Simulation summary

crystal, symmetry, system, method, remark, total spin population on the S atoms [electrons], total spin population on the Sb atoms [electrons], total spin population on the Si atoms [electrons]
diamond cubic Si, Fd-3m, "S on Si's site next to Sb on Si's site, charge 0, spin 1/2, about C3v symmetry", PBEsol on HSE06 geometries, the cell is far too small for this state, 0.03, 0.01, 0.96